Formula, Case, Theory, Remark, Result
elementary step CH3C* + O* → CH2C* + OH* on W(110), -, optB88-vdW//rev-vdW-DF2, not checked against measurements, ΔE_rxn (species adsorbed separately) 1.29 eV
CHNH2* → NH2* + CH* on the Si-terminated C49-TiSi2(021) surface (a < c < b), -, r2SCAN+rVV10//rev-vdW-DF2, not checked against measurements, ΔE_rxn (species adsorbed separately) -1.84 eV
the reaction CHNH2* → CNH2* + H* on Si-terminated NbSi2(10-12), -, RPBE//rev-vdW-DF2, not checked against measurements; the surface itself rearranges, ΔE_rxn (species adsorbed separately) 0.01 eV
amorphous AlOF, "ligand transfer F* + TiCl4 → Cl* + TiFCl3, which hands Cl to a top Al atom (originally bonded to 4 F and 2 O), 1.39 nm² supercell", RPBE//r2SCAN+rVV10, not checked against measurements; one site of one small amorphous model; the product has a lower form; the starting site has a lower form, "overall reaction energy, separated reactants to separated products 1.16 eV; product desorption energy 0.09 eV"
amorphous SiO2 with 4.1×10¹⁴ OH/cm², "reaction [C2F3O2]* + Hf(NMe2)4 → NMe2* + [C2F3O2]Hf(NMe2)3 (Hf(NMe2)4 = tetrakis(dimethylamido)hafnium) at a full inhibitor layer of CF3COOH (bound by CF3COOH + OH* → C2O2F3* + H2O; 3.4 per nm²), surface cell area 1.45 nm²", optB88-vdW//r2SCAN+rVV10, not checked against measurements; one patch of a glass that a learned potential made; the separated products may be too high; the slab has a lower form, "overall reaction energy, separated reactants to separated products -1.11 eV"
reaction NiCp2* + O* → Ni(cyclo[CCHCHCHCH])(Cp)* + OH* on Ni(111), -, RPBE//rev-vdW-DF2, this method puts whole depositions too far uphill, ΔE_rxn (species adsorbed separately) -1.03 eV
"Ru (0001), bare", "reaction Hf(NMe2)4 → Hf(NMe2)3* + NMe2* (Hf(NMe2)4 = tetrakis(dimethylamido)hafnium) at a full inhibitor layer of 1,2,4-triazole (bound by triazole → C2H3N3*; 3.8 per nm²), surface cell area 1.57 nm²", r2SCAN+rVV10, "not checked against measurements; the inhibitors move aside, over an unknown barrier", ΔE_rxn (separated reactants → adsorbed products) -0.17 eV
"Si(100)-(2×1), with one H on each dimer atom", "reaction MoO2Cl2 → MoOCl2* + O*, 1.18 nm² cell", rev-vdW-DF2//r2SCAN+rVV10, not checked against measurements; the path was followed in a higher electronic state, "reaction energy with the products still adsorbed and the surface annealed, referenced to the separated reactants -0.58 eV"